Calculated properties

Calculations on Be4SiC3 [No. 166] with diffusion Monte Carlo on cohesion (with LDA's fixed nodes) yield a cohesive energy E_coh from diffusion quantum Monte Carlo of 5.16 eV/atom.
With diffusion Monte Carlo on cohesion (with LDA's fixed nodes), we obtain for B2AsP [No. 122] a cohesive energy E_coh from diffusion quantum Monte Carlo of 4.93 eV/atom.
Calculations on orpiment (As2S3) with diffusion Monte Carlo on cohesion (with LDA's fixed nodes) yield a cohesive energy E_coh from diffusion quantum Monte Carlo of 3.08 eV/atom. In experiments on As2S3 (phase not stated), the cohesive energy is 3.32 eV per atom (heats of formation).
Calculations on Cs2SiAs2 [No. 72] with diffusion Monte Carlo on cohesion (with LDA's fixed nodes) yield a cohesive energy E_coh from diffusion quantum Monte Carlo of 3.04 eV/atom.
With diffusion Monte Carlo on cohesion (with LDA's fixed nodes), we obtain for MgZrO3 [No. 161] a cohesive energy E_coh from diffusion quantum Monte Carlo of 6.63 eV/atom.
With diffusion Monte Carlo on cohesion (with LDA's fixed nodes), we obtain for AlSi5B23 [P1] a cohesive energy E_coh from diffusion quantum Monte Carlo of 5.71 eV/atom.
With diffusion Monte Carlo on cohesion (with LDA's fixed nodes), we obtain for LiOH·H2O [No. 12] a cohesive energy E_coh from diffusion quantum Monte Carlo of 3.74 eV/atom.
Calculations on NaLiS [No. 129] with diffusion Monte Carlo on cohesion (with LDA's fixed nodes) yield a cohesive energy E_coh from diffusion quantum Monte Carlo of 3.31 eV/atom.
With diffusion Monte Carlo on cohesion (with LDA's fixed nodes), we obtain for alpha-B6O a cohesive energy E_coh from diffusion quantum Monte Carlo of 6.30 eV/atom.
Calculations on LiBe4N3 [No. 166] with diffusion Monte Carlo on cohesion (with LDA's fixed nodes) yield a cohesive energy E_coh from diffusion quantum Monte Carlo of 4.85 eV/atom.
Calculations on MgSe [No. 217] with diffusion Monte Carlo on cohesion (with LDA's fixed nodes) yield a cohesive energy E_coh from diffusion quantum Monte Carlo of 3.43 eV/atom. Measurements on MgSe (phase not stated) find a cohesive energy of 662 kJ/mol (heats of formation).
Calculations on B4C [Cm] with diffusion Monte Carlo on cohesion (with LDA's fixed nodes) yield a cohesive energy E_coh from diffusion quantum Monte Carlo of 6.49 eV/atom. Experiment gives B4C (R-3m) a cohesive energy of 3020 kJ/mol, or 6.26 eV per atom.
Calculations on chalcopyrite BeCN2 with diffusion Monte Carlo on cohesion (with LDA's fixed nodes) yield a cohesive energy E_coh from diffusion quantum Monte Carlo of 5.64 eV/atom.
Calculations on Be4AlO4N [No. 166] with diffusion Monte Carlo on cohesion (with LDA's fixed nodes) yield a cohesive energy E_coh from diffusion quantum Monte Carlo of 5.97 eV/atom.
Calculations on Mg3Be4As4Se [R-3m] with diffusion Monte Carlo on cohesion (with LDA's fixed nodes) yield a cohesive energy E_coh from diffusion quantum Monte Carlo of 3.30 eV/atom.
Calculations on MgSb2Te4 [No. 164] with diffusion Monte Carlo on cohesion (with LDA's fixed nodes) yield a cohesive energy E_coh from diffusion quantum Monte Carlo of 2.58 eV/atom.
Calculations on Cs4SiBr3 [No. 217] with diffusion Monte Carlo on cohesion (with LDA's fixed nodes) yield a cohesive energy E_coh from diffusion quantum Monte Carlo of 3.09 eV/atom.
Calculations on ZrF4 [P21/c] with diffusion Monte Carlo on cohesion (with LDA's fixed nodes) yield a cohesive energy E_coh from diffusion quantum Monte Carlo of 5.99 eV/atom. Experiment gives ZrF4 (C2/c) a cohesive energy of 5.85 eV per atom (heats of formation).
With diffusion Monte Carlo on cohesion (with LDA's fixed nodes), we obtain for AlPO4 [No. 82] a cohesive energy E_coh from diffusion quantum Monte Carlo of 5.91 eV/atom.
With diffusion Monte Carlo on cohesion (with LDA's fixed nodes), we obtain for AlB3C3 [No. 12] a cohesive energy E_coh from diffusion quantum Monte Carlo of 6.46 eV/atom.
Calculations on B6Sb [R-3m] with diffusion Monte Carlo on cohesion (with LDA's fixed nodes) yield a cohesive energy E_coh from diffusion quantum Monte Carlo of 5.57 eV/atom.
With diffusion Monte Carlo on cohesion (with LDA's fixed nodes), we obtain for ScPS4 [No. 14] a cohesive energy E_coh from diffusion quantum Monte Carlo of 4.20 eV/atom.
Calculations on CaC2 [I4/mmm] with diffusion Monte Carlo on cohesion (with LDA's fixed nodes) yield a cohesive energy E_coh from diffusion quantum Monte Carlo of 5.87 eV/atom.
With diffusion Monte Carlo on cohesion (with LDA's fixed nodes), we obtain for Cs3SiSe3 [No. 12] a cohesive energy E_coh from diffusion quantum Monte Carlo of 3.35 eV/atom.
Calculations on YMgPTe [Pnma] with diffusion Monte Carlo on cohesion (with LDA's fixed nodes) yield a cohesive energy E_coh from diffusion quantum Monte Carlo of 4.34 eV/atom.
With diffusion Monte Carlo on cohesion (with LDA's fixed nodes), we obtain for Mg3B6C8 [C2221] a cohesive energy E_coh from diffusion quantum Monte Carlo of 6.16 eV/atom.
Calculations on Cs12BaI14 [No. 148] with diffusion Monte Carlo on cohesion (with LDA's fixed nodes) yield a cohesive energy E_coh from diffusion quantum Monte Carlo of 2.88 eV/atom.
With diffusion Monte Carlo on cohesion (with LDA's fixed nodes), we obtain for beta-Si3N4 a cohesive energy E_coh from diffusion quantum Monte Carlo of 6.10 eV/atom. As measured, Si3N4 (hexagonal) has a cohesive energy of 5.93 eV per atom (atomization energy from thermochemical data at 298 K).
Calculations on (ClO2F)2·HF [No. 1] with diffusion Monte Carlo on cohesion (with LDA's fixed nodes) yield a cohesive energy E_coh from diffusion quantum Monte Carlo of 2.24 eV/atom.
With diffusion Monte Carlo on cohesion (with LDA's fixed nodes), we obtain for Zr2SnSe5 [No. 8] a cohesive energy E_coh from diffusion quantum Monte Carlo of 4.75 eV/atom.
Calculations on anti-Ruddlesden-Popper Ba4Sb2O [I4/mmm] with diffusion Monte Carlo on cohesion (with LDA's fixed nodes) yield a cohesive energy E_coh from diffusion quantum Monte Carlo of 3.91 eV/atom.
With diffusion Monte Carlo on cohesion (with LDA's fixed nodes), we obtain for LiAsF6 [No. 148] a cohesive energy E_coh from diffusion quantum Monte Carlo of 3.88 eV/atom.